{"compound": "amorphous InGaZnO4 (a-InGaZnO4)", "system": "In atom (neighbours O at 2.09, 2.10, 2.18, 2.18 and 2.21 Å; nearest metal Zn at 3.26 Å; 4.86 Å from the defect) at an O vacancy (charge +1; the missing O was bonded to 2 In and 1 Ga; nearest metals In at 2.1 Å, In at 2.2 Å, Ga at 3.0 Å, In at 3.2 Å and Ga at 3.5 Å)", "method": "HSE06 on r2SCAN geometries", "remark": "a learned potential made the glass; it may ionize in a larger cell; this form is never the stable one in HSE06", "s contribution to the local spin moment in the PAW sphere [electrons]": 0.008, "l = 1 projected spin population in the atom's PAW augmentation sphere [electrons]": 0.005, "d component of the site-projected spin magnetisation (PAW sphere) [electrons]": 0.001}